First-principles data

Q: What does LAK on r²SCAN geometries give for an In atom (bonded to 6 O; 3.26 Å from the defect) at an O vacancy with one H 2.8 Å away (charge -1; as H on metal; the missing O was bonded to 3 In; the metals nearest to the vacant site are In at 1.5 Å, In at 1.9 Å, In at 2.3 Å, In at 2.8 Å and In at 3.4 Å) in amorphous In-Zn oxide (In:Zn = 5:1) (remark: such values missed their lab check, which had only other elements; a learned potential made the glass; metals trap two of the electrons, and in HSE06 such forms are almost never as stable as charge +1)?
A: The C_Q(¹¹⁵In) is 207 MHz.

Q: What does ωB97X-D3(BJ) give for the product complex of the gas-phase protolysis MnCp2 + PH3 → Mn(PH2)Cp + CpH (sextet) (remark: a ground state's spin is unsure)?
A: The S − ΣS(free reactants) at 298 K, 1 bar is -122.4 J/(mol K).

Q: What does RPBE//r²SCAN+rVV10 give for the etch reaction CdF2(s) + 2 C2H6(g) → Cd(C2H5)2(g) + 2 HF(g) of bulk CdF2 (space group Fm-3m) (remark: only r2SCAN+rVV10 has a lab check's verdict)?
A: The total reaction energy per atom removed is 3.20 eV.

Q: What does r²SCAN on HSE06 geometries give for an O–Cd defect pair (OP–CdGa) in GaP (charge -1, spin 1/2, about C3v symmetry, nucleus: Cd with 1 O at 2.43 Å and 3 P at 2.52 Å, part of the defect, 3.49 Å from the atom with the most spin) (remark: this charge is never the stable one; probably depends on the cell's size; rough, as it's sensitive to the k-mesh; the isotropic part lacks core polarization)?
A: The Fermi contact coupling constant of ¹¹¹Cd is -217 MHz and the axial part (A∥ − a_iso)/2 of the cadmium-111 hyperfine interaction is -13.9 MHz.

Q: What does HSE06 on r²SCAN geometries give for a Ga atom (bonded to 4 O; 3.67 Å from the defect) at an O vacancy holding two H (charge +2; as one H on metal and a hydroxyl; the missing O was bonded to 2 Ga and 1 Zn; nearest metals Ga at 1.8 Å, Ga at 1.9 Å, Zn at 3.2 Å, Ga at 3.4 Å and Ga at 3.5 Å) in amorphous Ga-Zn oxide (Ga:Zn = 2:1) (remark: such values missed their lab check; a learned potential made the glass)?
A: The C_Q (e²qQ/h) of ⁷¹Ga is -16.8 MHz.

Q: What does PBEsol ΔSCF on r²SCAN+rVV10 geometries give for a surface Ti atom (bonded to H and 7 Si, and to Si of the adsorbate; 0.1 Å above the adsorbate-free surface's top heavy atom) beside intact adsorbed SiH3Cl on clean C54 TiSi2(001) surface (adsorbed at an areal density of 0.64/nm²) (remark: its lab check passed, but had no case like this; the thin slab distorts; the surface is metastable, as it has a lower form; its calibration, in a metal, may not carry over; at best metastable, as a reacted form is lower)?
A: The Ti 2p3/2 core-level binding energy (CLBE, Fermi-level reference, aligned to one measured peak) is 453.83 eV.

Task: estimate the HSE06 result for H_i near the a-HfO2/a-SiO2 interface (amorphous HfO2 layer, 0.8 Å away from interface 1, bonded to 1 oxygen when the charge is +1 and to 2 hafnium when it is -1) (remark: one site in one model; a metastable level; the H stays a proton, with its electrons on the stack's own atoms; this method missed its lab check).
Answer: ε(+1/0) − E_VBM, a-HfO2 4.87 eV, separation between the amorphous HfO2 conduction-band edge and the +1/0 trap level, EC − Et 0.68 eV, ε(+1/0) − E_VBM, a-SiO2 5.69 eV, separation between the amorphous SiO2 conduction-band edge and the +1/0 trap level, EC − Et 1.78 eV, ε(0/-1) − E_VBM, a-HfO2 2.43 eV and separation between the amorphous HfO2 conduction-band edge and the 0/-1 trap level, EC − Et 3.12 eV

Q: What does r²SCAN+rVV10 give for a single gold adatom at the B-type step edge, with its triangular microfacet, on rhenium (0001) (remark: this method missed its lab check on barriers)?
A: The activation energy for adatom hopping on the upper terrace is 0.187 eV, the diffusion barrier for hopping along the lower step edge is 0.520 eV, the activation energy for hopping down over the step edge, starting at the upper edge is 0.087 eV and the saddle-point energy for hopping down the step relative to the terrace-diffusion saddle point is -0.111 eV.

Task: estimate the r²SCAN+rVV10 result for the reaction SiH3Cl(g) → SiH3* + Cl* (dissociative adsorption; SiH3 goes to the Ge rest atom and Cl to the Ge adatom) at an adatom and the nearest rest atom (bare Ge and bare Ge) on clean Ge(111) 2×2 surface with Ge adatoms (lateral cell area of 1.66 nm²) (remark: not checked against measurements).
Answer: precursor-state adsorption energy before reaction (negative = bound) -0.34 eV and reaction energy from separated reactants to product -1.02 eV

Task: estimate the HSE06 ΔSCF on r²SCAN geometries result for an O atom (neighbours Ga at 1.80 Å (which has 4 O), In at 2.07 Å (6 O), In at 2.20 Å (4 O); 2.87 Å from the defect) at an O vacancy with one H 2.6 Å away (charge -1; as H on metal; the missing O was bonded to 2 In and 1 Ga; the metals nearest to the vacant site are Ga at 1.6 Å, In at 1.9 Å, In at 2.0 Å, Ga at 3.6 Å and In at 3.7 Å) in In-Ga-O in the amorphous phase (In:Ga at. ratio 1:1) (remark: not checked against measurements; a learned potential made the glass; metals trap two of the electrons, and in HSE06 such forms are almost never as stable as charge +1; without the cell's charged background, about 0.2 eV higher per unit of positive charge).
Answer: core-electron binding energy shift ΔCEBE of O 1s from the O mean in the defect-free film 0.14 eV

Q: What does HSE06 give for a Cl–Al defect pair (ClC–AlSi) in 4H-SiC (space group P63mc, #186) (4H polytype, charge -1, spin 1/2, on the hexagonal site of C and the quasi-cubic site of Si, about C1 symmetry, nucleus: C with 4 Si at 1.83 to 1.90 Å, 1.83 Å from the atom with the most spin)?
A: The A(¹³C) principal value (smallest in magnitude) is 24.1 MHz, the ¹³C hyperfine tensor eigenvalue with the second-largest absolute value is 24.4 MHz, the principal ¹³C hyperfine coupling constant of largest magnitude is 31.0 MHz and the core-polarization contribution to the ¹³C isotropic hyperfine coupling constant is -0.53 MHz.

Q: What does PBEsol on r²SCAN geometries give for the recoil ejection of O from the surface of pristine Cu(111) after an uptake of 13.7 O atoms nm⁻² (PKA: outermost O with 3 O–Cu bonds to the surface, direction: outward normal, cell: 0.66 nm², temperature: 0 K) (remark: the same calculation in r2SCAN missed its lab check on differences between elements' cohesive energies)?
A: The rigid dissociation energy for loss of neutral O (no atoms relaxed) is 7.10 eV.